{"formula": "reaction Rh(MeCp)(chd)* → Rh(cyclo[C(CH2)CHCHCHCH])(chd)* + H* on Rh(100)", "case": "chd: 1,3-cyclohexadiene", "xc": "harmonic transition-state theory on r²SCAN+rVV10//rev-vdW-DF2", "remark": "the same calculation in rev-vdW-DF2 missed its lab check on barriers; an adsorbed state has a lower form, perhaps behind a barrier", "log10 of the forward rate constant in s⁻¹ (200 °C)": 10.4, "log10 of the forward rate constant in s⁻¹ (300 °C)": 10.8, "log10 of the forward rate constant in s⁻¹ (400 °C)": 11.1}
{"formula": "the reaction EtCpH* → (EtCp)* + H* on Ni/Si-terminated NiSi(111) precovered with 1.9 (EtCp) per nm²", "case": "1.54 nm² cell, EtCpH: 1-ethylcyclopentadiene", "xc": "harmonic transition-state theory on rev-vdW-DF2", "remark": "this method missed its lab check on clean surfaces' barriers", "log10 of the forward rate constant in s⁻¹ (200 °C)": 9.2, "log10 of the forward rate constant in s⁻¹ (300 °C)": 10.0, "log10 of the forward rate constant in s⁻¹ (400 °C)": 10.6, "log10 of the backward rate constant in s⁻¹ (300 °C, per site at unit coverages)": 3.0}